First-principles data

## the reaction CCHCH2CC* + O* → CCHCHCC* + OH* on Ru(0001)
r2SCAN+rVV10//rev-vdW-DF2 results
remark: the same calculation in rev-vdW-DF2 missed its lab check
activation barrier from the separately adsorbed reactants: 1.75 eV